compound	symmetry	system	functional	remark	result
Sr3Zn2Ga	#164	-	r²SCAN	-	E_f -0.3 eV atom⁻¹
Mg3PdIn(100)	#12	10.2 Å thick layer	SCAN+rVV10	-	electron work function 3.6 eV
Sc3AsS2	C2/m	-	HSE	-	D(E) averaged from about 0.4 eV below to about 0.4 eV above E_F 0.362 states/eV per atom; shear modulus (VRH average) 62.28 GPa; isotropic Young's modulus in the Voigt–Reuss–Hill (VRH) scheme 155.2 GPa; ν_VRH 0.246; polycrystalline P-wave velocity 6.705 km/s; shear sound speed (polycrystalline) 3.893 km/s
Al5NAs4	Cm	(010) surface, 7.7 Å film	GGA-PBEsol	-	E_vac − E_VBM 5.4 eV
Zr4BTe4(010)	#12	3.7 Å thick layer	PET-OMAD-S (machine-learned potential)	-	surface energy σ 1.1 J/m2
IrAsTe	Pca21	-	r²SCAN+D3(BJ)	-	E_f -0.5 eV atom⁻¹
RuNi2Cu3	#6	-	GGA-PBEsol	-	D(E) averaged from about 0.4 eV below to about 0.4 eV above E_F 1.027 states/eV per atom
RuCoNi	#25	-	vdW-DF-cx	doubtful: it includes the strain energy of another functional's geometry	E_f 0.1 eV atom⁻¹
Zr3TaWC5	#160	Hf on the Zr site (site 3 of 3), substituted fraction x = 1/12	GGA-PBEsol	doubtful: the result may have an error that comes from the set-up or the analysis	ΔE_sub -0.4 eV
TiIrCoGe(100)	#119	5.8 Å thick layer	r²SCAN	-	avg. NN distance r_NN 2.399 Å; film thickness measured between the outermost atomic centers 4.321 Å; shortest nearest-neighbor distance 2.203 Å
orthorhombic ZnSiN2	Pna21	In substituting for Si, 1 in 8	DD-RSH-CAM	-	calculated maximum gap around the Fermi energy 3.519 eV; calculated E_LUMO − E_HOMO 0.925 eV; net spin magnetic moment per cell 1 Bohr magnetons; maximum site-projected spin moment 0.379 Bohr magnetons
Mg2GaAl2(001)	#10	6.9 Å thick layer	GGA-PBEsol	-	surface energy σ 0.9 J/m2
In4AlAs2Sb3	#44	-	GGA-PBEsol	-	calculated band-gap energy 0.0 eV
CoSeBr	#59	ultrathin sheet, layer count 1	HISS	doubtful: this k-mesh is coarse for a metal	electron work function 6.8 eV
VMn2Se3	Pm	neutral Se vacancy (next to 3 Mn and 1 V), 24-atom cell, from the pure elements	r²SCAN+rVV10	doubtful: it includes the strain energy of another functional's geometry	formation energy E_f 3.0 eV
Ta2MoFe	Fm-3m	(110) surface, 4.4 Å film	r²SCAN	-	avg. NN distance r_NN 2.490 Å; film thickness measured between the outermost atomic centers 2.236 Å; shortest nearest-neighbor distance 2.450 Å